Computed values

We ran PBE on CdIrO₃ [Cmcm] and found that its ΔEf is -0.77 eV per atom.
We ran SCAN on ordered Ta₀.₇₅Nb₀.₂₅P [C2] (remark: doubtful: it includes the strain energy of another functional's geometry) and found that its ΔEf is -0.97 eV per atom.
When Al₂Pd₃ [I4/mmm] is calculated with PET-OMat-S (machine-learned potential), the ΔEf is -0.83 eV per atom.
When InGa3PSb3 [Cm] is calculated with PBEsol, the ΔEf is -0.11 eV per atom.
When YAl₃P₂N₂ [Cm] is calculated with PBEsol, the ΔEf is -0.94 eV per atom.
We ran PET-OMat-S (machine-learned potential) on Pd₇PtGe₄Si₄ [Pm] and found that its ΔEf is -0.50 eV per atom.
When TaCl₄ [C2/m] is calculated with MACE-MPA-0+D3(BJ) (machine-learned potential), the ΔEf is -1.52 eV per atom. When TaCl4 (C2/m) is measured, the formation enthalpy is -705 kJ/mol (monoclinic, 298 K).
We ran r2SCAN on ordered Ta₀.₈Nb₀.₂C [R-3m] and found that its ΔEf is -0.72 eV per atom.
When CuPt-type In₀.₅Al₀.₅P is calculated with PBE, the ΔEf is -0.40 eV per atom.
When orthorhombic Cu₂GeSe₃ [Imm2] is calculated with SevenNet-l3i5 (machine-learned potential), the ΔEf is -0.25 eV per atom. Experimentally, it has a formation enthalpy of -174.5 kJ/mol (298 K, EMF).
We ran PBE on Y₂CO [R-3m] (remark: doubtful: it includes the strain energy of another functional's geometry) and found that its ΔEf is -1.78 eV per atom.
We ran PBE on ordered Cd₀.₅Hg₀.₅Te [P3m1] (remark: doubtful: it includes the strain energy of another functional's geometry) and found that its ΔEf is -0.32 eV per atom.